Calculations on Fe₄Ni₅Pt in Amm2 with DFT-PBEsol yield a mean atomic volume of 11.2 Å^3/atom.